First-principles data

MACE-MPA-0 (machine-learned potential) gives AgMnTe₂ (silver manganese telluride) (Cm, monoclinic) (remark: doubtful) a shear modulus (Hill average) of 9.32 GPa, a Young's modulus (Hill average) of 26.02 GPa, a Poisson's ratio (Hill average) of 0.397, a longitudinal speed of sound in a polycrystal of 2.932 km/s, a transverse speed of sound in a polycrystal of 1.214 km/s and an elastic Debye temperature of 135.6 K.
SevenNet-0 (machine-learned potential) gives Fe3Se3S (R-3m) a shear modulus (Hill average) of 27.23 GPa, a Young's modulus (Hill average) of 65.62 GPa, an elastic constant C11 of 80.57 GPa, an elastic constant C12 of 23.85 GPa, an elastic constant C13 of 19.71 GPa and an elastic constant C33 of 53.26 GPa.